crystal & theory & average vacancy-set energy [eV] \\
\hline
NaCl-type scandium antimonide & r2SCAN+rVV10 & 2.62 \\